crystal, symmetry, case, theory, remark, result
orthorhombic Y2Re4SiGeC2, No. 38, -, optB88-vdW, -, density of states within about 0.4 eV of the Fermi level 0.535 states/eV per atom
cubic intermetallic RhAl2, No. 225, "Si substitutional on Al, 1 in 16", r²SCAN, -, density of states within about 0.4 eV of the Fermi level 0.400 states/eV per atom
rhombohedral ZrTiNO, No. 160, "neutral Ti-on-Zr antisite, 28-atom cell", r²SCAN, -, density of states within about 0.4 eV of the Fermi level 0.406 states/eV per atom
D022 TiAl3, -, "neutral H interstitial, 36-atom cell", PBEsol, -, density of states within about 0.4 eV of the Fermi level 0.398 states/eV per atom
C15 CaAl2, Fd-3m, -, r2SCAN+rVV10, -, density of states within about 0.4 eV of the Fermi level 0.465 states/eV per atom
hexagonal barium niobium sulfide BaNbS3, No. 194, -, PBEsol, "doubtful: the average over energy may be far from the value at the Fermi level itself, and can even change the other way", density of states within about 0.4 eV of the Fermi level 0.413 states/eV per atom
hexagonal intermetallic La7Ni3, No. 186, "Pd substitutional on Ni, 16.7% Pd", PBE, -, density of states within about 0.4 eV of the Fermi level 1.194 states/eV per atom
cubic KSrNbPO6, No. 216, "neutral Sr monovacancy, 40-atom cell", r²SCAN, -, density of states within about 0.4 eV of the Fermi level 0.318 states/eV per atom
cubic Sn3SiGe4, No. 215, "Sb substitutional on Sn, 1 in 12", LDA, doubtful, density of states within about 0.4 eV of the Fermi level 0.145 states/eV per atom
cubic cobalt nickel silicide Co3NiSi8, No. 221, -, r²SCAN, -, density of states within about 0.4 eV of the Fermi level 0.263 states/eV per atom
hexagonal copper germanide Cu3Ge, No. 187, "Fe substitutional on Cu (next to 12 Cu), 16.7% Fe", r²SCAN, -, density of states within about 0.4 eV of the Fermi level 0.424 states/eV per atom; spin polarisation near the Fermi level -31.88 %; net spin moment of the cell 2.957 μB; largest spin moment on one atom 3.013 μB
Chevrel-phase BaMo6S8, -, "neutral Mo monovacancy, 30-atom cell", PBEsol, -, density of states within about 0.4 eV of the Fermi level 0.462 states/eV per atom
Ti3C2Ge, P63/mmc, -, PBEsol, -, density of states within about 0.4 eV of the Fermi level 0.307 states/eV per atom
tetragonal lanthanum silicide La3Si2, No. 127, "In substitutional on Si, 1 in 12", LDA, -, density of states within about 0.4 eV of the Fermi level 0.996 states/eV per atom
rock salt TaC, -, -, r2SCAN+SOC, doubtful, density of states within about 0.4 eV of the Fermi level 0.293 states/eV per atom
cubic intermetallic Li2IrGa, No. 216, "Si substitutional on Ga, 1 in 8", PBEsol, -, density of states within about 0.4 eV of the Fermi level 0.300 states/eV per atom
SnGe, R-3m, "Sb substituting for Sn, 1 in 14", r²SCAN, -, density of states within about 0.4 eV of the Fermi level 0.170 states/eV per atom
monoclinic SnSi4C3Ge2, No. 8, "B substitutional on C (site 1 of 3), 11.1% B", r²SCAN, -, density of states within about 0.4 eV of the Fermi level 0.159 states/eV per atom
ZrTa2C3, C2/m, -, PBE, -, density of states within about 0.4 eV of the Fermi level 0.293 states/eV per atom
orthorhombic intermetallic Cu5AuSn2, No. 38, "Pb substitutional on Sn (site 2 of 2), 25% Pb", PBE, -, density of states within about 0.4 eV of the Fermi level 0.296 states/eV per atom
tetragonal intermetallic LiSr4Mg, No. 97, "In substitutional on Li, 1 in 4", r²SCAN, -, density of states within about 0.4 eV of the Fermi level 1.043 states/eV per atom
rhenium tungsten sulfide ReWS4, -, ultrathin sheet, PBEsol, -, density of states within about 0.4 eV of the Fermi level 0.392 states/eV per atom; highest zone-centre vibration of the computed cell 395.8 cm⁻¹
Cu, -, -, PBE, -, density of states within about 0.4 eV of the Fermi level 0.335 states/eV per atom
Ta5VC6, P-3m1, "W substituting for Ta (site 3 of 3), 20% W", PBE, -, density of states within about 0.4 eV of the Fermi level 0.401 states/eV per atom